When the gas-phase dissociation Me-amd → CH3NCNCH3 + CH3 (parent molecule: the neutral radical of the N,N'-dimethylacetamidinato ligand) is calculated with CCSD(T)//ωB97X-D3(BJ) (remark: not checked against measurements), the bond cleavage energy at 0 K is 1.11 eV.
We ran TASK on near-interfacial V_O in an amorphous HfO2/In3GaZn2O8 bilayer, both layers amorphous (0.5 angstroms inside the In3GaZn2O8 (amorphous) from interface 1) (remark: one site in one model; the glass itself may hold the carrier; a lower structure may be missing; the same calculation in HSE06 missed its lab check) and found that its (+2/0) charge transition level above the a-In3GaZn2O8 VBM is 0.96 eV.
We ran harmonic transition-state theory on rev-vdW-DF2 on the reaction Mo((CH3)3CN)2(C2H5)Cl* + H* → Mo((CH3)3CN)2Cl* + C2H6* on Mo(110) (remark: this method missed its lab check on barriers; the barrier may be far too high, as the path may not begin at the reactant's lowest pose) and found that its 300 °C reverse rate constant per site at unit coverages, log10(k/s⁻¹) is 4.1.
We ran RPBE//rev-vdW-DF2 on atomic Br adsorbed on Al/Sc-terminated Al3Sc(111) precovered with 13.8 Al per nm² (1.16 nm² surface supercell) (remark: the same calculation in rev-vdW-DF2 missed its lab check on clean surfaces) and found that its ΔE_ads (negative for stable adsorption) is -2.71 eV and its adsorption energy difference from the bare surface (positive if weaker) is 0.32 eV.
When interstitial H in amorphous In-Ga oxide (In:Ga = 3:1) (180-atom sample no. 4, Fermi level at the conduction band minimum, against ½H2) is calculated with HISS (remark: a learned potential made the glass; the activation energy is too high, to judge by measurements; the highest saddle's energy is only estimated), the combined formation (lowest) and long-range migration energy, E_f + E_b, in the +1 charge state is 0.25 eV.
When 1,3-dimethylimidazol-2-ylidene adsorbed on amorphous HfO2 with 6.7 OH/nm² (1.19 nm² periodic slab, gas held at 10 Pa) is calculated with transition-state theory on rev-vdW-DF2//r2SCAN+rVV10 (remark: not checked against measurements; one patch of a glass that a learned potential made), the log10 θ_mol,eq (fractional, non-reactive) at 250 °C is -0.4.
We ran rev-vdW-DF2//r2SCAN+rVV10 on the etch step (*Si)3SiH + Br2(g) → (*Si)2SiHBr + *SiBr (Br2 breaking the Si-Si back bond) on H-terminated Si(111) with one H per top-layer Si atom (surface unit cell of 1.15 nm²) (remark: r2SCAN+rVV10 missed its lab check on barriers; a lower path may exist) and found that its E_a from the adsorbed state is 0.85 eV, its transition-state energy vs. reactants at infinite separation is 0.53 eV and its overall barrier (largest rise from any state to a later one) is 0.85 eV.
When an isolated pair of neutral He and Pb atoms (lowest electronic state found) is calculated with scalar-relativistic r2SCAN, the E(HOMO) at a distance of 0.35 Å is -5.96 eV, the E(HOMO) at a distance of 0.4 Å is -6.07 eV, the E(HOMO) at a distance of 0.45 Å is -6.07 eV, the E(HOMO) at a distance of 0.5 Å is -6.06 eV, the E(HOMO) at a distance of 0.6 Å is -5.98 eV and the E(HOMO) at a distance of 0.7 Å is -5.78 eV.
When Zr3As2 [Pnma, No. 62] (r2SCAN-relaxed structure, b < c < a) is calculated with r2SCAN+SOC + Boltzmann transport with a constant mean free path (remark: the same calculation in r2SCAN missed its lab check; a component's sign depends on the scattering that is assumed), the ordinary Hall effect (OHE) coefficient in a weak a-axis magnetic field at 295 K (negative for electrons) is 1.04 ×10⁻¹⁰ m³/C, the ordinary R_H at 295 K (H ∥ b, low-field limit, negative if electron-like) is -18.9 ×10⁻¹⁰ m³/C, the low-field ordinary Hall coeff. (295 K, B ∥ c, n-type negative) is 5.64 ×10⁻¹⁰ m³/C and the ordinary ⟨R_H⟩ (295 K, B → 0, orientation average) is -4.08 ×10⁻¹⁰ m³/C.
We ran r2SCAN ΔSCF on r2SCAN+rVV10 geometries on a surface In atom (bonded to 4 O, and to N of the adsorbate; 1.1 Å below the adsorbate-free surface's top heavy atom) beside intact adsorbed Sn(NMe2)4 on bare amorphous InGaZnO4 (coverage 0.86 per nm²) (remark: its lab check passed, but had no case like this; one small patch, and a learned potential made the glass) and found that its XPS chemical shift of In 3d5/2 from the substrate component is -0.23 eV, its In 3d5/2 CLS in the initial-state approximation, relative to the substrate peak is -0.19 eV and its final-state relaxation term in BE(In 3d5/2) − BE(substrate In 3d5/2) is -0.04 eV.
We ran RPBE//rev-vdW-DF2 on the surface reaction CH3OH* → CH2OH* + H* on the Si-terminated IrSi(011) surface (axes b < a < c) (remark: not checked against measurements) and found that its reaction energy for separately adsorbed reactants and products is 0.47 eV.
We ran rev-vdW-DF2 on SiH2N(CH3)2 adsorbed on Si-terminated tetragonal MoSi2(112) and found that its smallest bond length between N of the adsorbate and Si of the surface is 1.92 Å, its smallest bond length between Si of the adsorbate and Mo of the surface is 2.54 Å, its shortest bond from adsorbate Si to surface Si is 2.63 Å, its maximum C–N bond distance in the adsorbate is 1.49 Å, its r(N–Si) within the adsorbate is 1.93 Å and its maximum Si–H bond distance in the adsorbate is 1.51 Å.
We ran HSE06 on r2SCAN geometries on Sn interstitial in hydrogenated amorphous silicon carbonitride (a-SiCN:H, 39 at.% H) (total cell charge 0, mean over cells of the lowest-energy site) (remark: not checked against measurements; the glass is a bond-switching model) and found that its solution energy relative to a free tin atom is -1.65 eV.
We ran hybrid DFT (HSE06) on a Ni_i center in polar orthorhombic ZrO2 (remark: a lower state may be missing; this method missed its lab check on levels) and found that its zero-phonon line for hole capture in charge state +1 is 2.87 eV, its E_rel (h⁺ capture at q = +1) is 1.36 eV, its average phonon energy ⟨ħω⟩ for hole trapping at a defect of charge +1 is 55 meV, its lower bound to the Huang-Rhys S factor for hole capture at a centre in charge state +1 is 24.7, its classical barrier height E_b for nonradiative h⁺ capture at q = +1 is 0.42 eV and its emission peak energy for radiative hole capture in charge state +1 is 1.51 eV.
We ran transition-state theory on rev-vdW-DF2//r2SCAN+rVV10 on the etch step *Cu + *I → CuI(g) (the Cu is an adatom, and takes I from the terrace) on Cu(100) with 1.0 I/nm² on the terrace (surface unit cell of 1.01 nm²) (remark: not checked against measurements; a higher saddle may lie on the way; the products lie above the transition state) and found that its lg(k/s⁻¹) for passage over the barrier at 25 °C is 9.2, its lg(k/s⁻¹) for passage over the barrier at 250 °C is 10.4 and its lg(k/s⁻¹) for passage over the barrier at 600 °C is 11.1.
When an O atom (bonded to 2 In and 2 Zn; 2.77 Å from the defect) at an O vacancy holding two H (charge 0; as two H on metals; the missing O was bonded to 1 In and 3 Zn; nearest metals Zn at 1.9 Å, Zn at 2.1 Å, Zn at 2.2 Å, In at 2.3 Å and Zn at 3.0 Å) in amorphous indium-zinc oxide (1:3 In:Zn) is calculated with LAK on r2SCAN geometries (remark: such values missed their lab check; a learned potential made the glass), the C_Q(¹⁷O) is 1.67 MHz.
When wurtzite Al0.67Sc0.33N with Y on 8.33% of the cation sites ((0001) film at -2% biaxial strain, one quasi-random Al28Sc16Y4N48 cell) is calculated with r2SCAN+rVV10, the crystallographic density is 3.654 g/cm³, the effective frequency of polar phonons polarised perpendicular to c is 593 1/cm and the effective frequency of polar phonons polarized along c is 494 1/cm.
We ran B2GP-PLYP-D3(BJ)//ωB97X-D3(BJ) on the gas-phase dissociative electron attachment e⁻ + GeMe2(OMe) → GeMe(OMe)⁻ + CH3 (remark: not checked against measurements) and found that its thermodynamic energy threshold E_thr at 0 K is 1.17 eV.
We ran B2GP-PLYP-D3(BJ)//ωB97X-D3(BJ) on the gas-phase ion-pair formation e⁻ + Ta(NMe2)2 → Ta(NMe2)⁺ + NMe2⁻ + e⁻ (remark: not checked against measurements; a ground state's spin is unsure) and found that its thermodynamic energy threshold E_thr at 0 K is 10.12 eV.
When the wet-etch step in which HF in water breaks the Ga-P bond of the GaP cluster model Ga(OH)2(H2O)-PH2 (explicit solvation by 6 further H2O, 1 mol dm⁻³ etchant, mechanism in which the metal first coordinates the new ligand) is calculated with ωB97M-V/SMD//B3LYP-D4 (remark: this method missed its lab check; includes the metal's uptake of water; the metal may hold too few waters), the ΔE_elec of the product complex vs. separated reactants is -95.2 kJ/mol.
We ran DFT (PBEsol) on a pseudomorphic V overlayer on Pd(100) (remark: the same calculation in r2SCAN+rVV10 missed its lab check on wetting) and found that its energy change per atom on transferring metal from its unstrained bulk to monolayer 1 (negative when it wets) is 0.38 eV, its differential formation energy per atom of monolayer 2 (reference: unstrained bulk metal) is -0.33 eV, its differential formation energy per atom of monolayer 3 (reference: unstrained bulk metal) is 0.19 eV, its excess surface energy of the monolayer-covered substrate over the bare substrate, bulk-metal reference is 0.80 J/m² and its energy per atom to bury the first monolayer beneath the top substrate layer is -1.45 eV.
When the reaction O-H* + SiH3(NiPr2) → O-SiH2(NiPr2)* + H2 (first ligand exchange) on α-cristobalite SiO2(101) slab with 4.9 single Si–OH groups per square nanometer of surface (1.63 nm² surface cell) is calculated with HSE06-D3(BJ)//r2SCAN+rVV10 with a ωB97M-V cluster correction (remark: r2SCAN+rVV10 missed its lab check on barriers), the activation energy E_a measured from the adsorbed state is 1.74 eV, the relative energy of the TS (separated reactants = 0) is 0.86 eV, the E(TS) − E(adsorbed products) is 2.47 eV and the overall E_a (max. rise from any state to a later state, incl. desorption) is 1.74 eV.
When the reaction In-O + HF → In-F + H-O of one molecule with one In-O bond in amorphous In2O3 (at one 2.08 Å bond picked for a low transition state, with the attacked In bonded to 5 O, and the leaving O to 3 In at angles of 118° and 119° to the bond, in the product) is calculated with r2SCAN+rVV10 (remark: a learned potential made the glass; other bonds change too; the molecule falls apart with no barrier; the attacked bond doesn't fully break), the interatomic distance from the attacked In center to the leaving-group O is 2.18 Å, the distance of the molecule's fluorine atom from the attacked indium atom is 2.28 Å, the separation of the migrating hydrogen from the molecule-derived fluorine is 2.66 Å and the distance of the transferred hydrogen atom from the leaving oxygen atom is 1.01 Å.
When an O atom (bonded to C, and to 2 Ru of the surface) of intact adsorbed butanal on bare Ru(0001) slab (areal coverage of 0.99 per square nanometer) is calculated with RPBE ΔSCF on r2SCAN+rVV10 geometries (remark: not checked against measurements), the core-level O 1s binding-energy shift (relative to O bonded to C in gaseous butanal, after adding the adsorbate-free surface's work function) is -2.37 eV.
When an isolated neutral F–Pt atom pair (energy: CM frame, scattering: classical, potential: repulsive part, state: lowest found) is calculated with scalar-relativistic LDA (remark: not checked against measurements), the elastic momentum-transfer cross section Q_m at 100 eV is 3.05 Å², the elastic momentum-transfer cross section Q_m at 300 eV is 1.91 Å², the elastic momentum-transfer cross section Q_m at 1000 eV is 1.01 Å² and the elastic momentum-transfer cross section Q_m at 3000 eV is 0.502 Å².
When the gas-phase dissociative ionization e⁻ + PdCp(OH) → Pd(OH)⁺ + Cp + 2 e⁻ is calculated with ωB97M-V//ωB97X-D3(BJ) (remark: not checked against measurements; a ground state's spin is unsure), the thermodynamic energy threshold E_thr at 0 K is 11.00 eV.
We ran PBEsol + Boltzmann transport with electron-phonon scattering on NbS [P-6m2] (remark: the same calculation in r2SCAN missed its lab check) and found that its phonon-limited electrical resistivity along a at 295 K is 19.9 micro-ohm cm, its phonon-limited electrical resistivity along c at 295 K is 11.1 micro-ohm cm, its 295 K lattice-scattering resistivity ρ_ph (harmonic mean over the three principal axes) is 15.8 micro-ohm cm and its phonon-limited electron mean free path at 295 K, calculated as ρλ divided by the phonon-limited resistivity is 4.96 nm.
We ran ωB97M-V//PBE0-D3(BJ) on the gas-phase reaction Bi(NMe2)3 → BiH(NMe2)2 + MeN=CH2 (remark: not checked against measurements) and found that its enthalpy of activation at 298 K (one step) is 215.7 kJ/mol, its single-step Gibbs free energy barrier at 298 K and 1 bar is 215 kJ/mol, its single-step Gibbs free energy barrier at 500 K and 1 bar is 214 kJ/mol and its single-step Gibbs free energy barrier at 700 K and 1 bar is 214 kJ/mol.
When the As_Co defect 4.3 Å beneath the Co/Si-terminated (100) surface of CoSi is calculated with rev-vdW-DF2, the Δz of As from the topmost clean-surface atoms (positive outward) is -4.28 Å, the off-center displacement of As is 0.09 Å, the distance from the arsenic atom to its nearest silicon neighbor is 2.51 Å, the distance from the arsenic atom to its nearest cobalt neighbor is 2.56 Å, the partial charge on As from Bader analysis is -0.28 e and the maximum host-atom displacement is 0.31 Å.
We ran r2SCAN+rVV10 on the reaction 1/2 Cl2(g) → Cl(surface) on Cl adsorbed on clean Ir(111), coverage 3.9 nm⁻² (surface unit cell of 0.76 nm²) (remark: this method missed its lab check) and found that its mean energy change of the reaction on going from zero to this coverage is -1.99 eV and its interval-averaged reaction energy (coverage from 1.3/nm² to the current coverage) is -1.96 eV.
When w-Zn0.67Mg0.33O containing uncompensated V_O at 6.25% of the O sites (zero pressure, one Zn32Mg16O45 SQS, single-domain state) is calculated with DFT-LDA (remark: the same calculation in r2SCAN+rVV10 missed its lab check), the d33 piezoelectric coefficient is 14.4 pm/V, the d31 piezoelectric coefficient is -6.4 pm/V, the d15 piezoelectric coefficient is -8.9 pm/V and the effective thin-film piezoelectric constant d33,f, clamped in plane, along c is 7.51 pm/V.
When CO adsorbed on the bare (0001) facet of Ti (undissociated, 0.84 molecules/nm²) is calculated with RPBE (remark: the same calculation in r2SCAN+rVV10 missed its lab check; the slab's magnetism is unchecked), the binding energy to the surface (negative if bound) is -2.70 eV.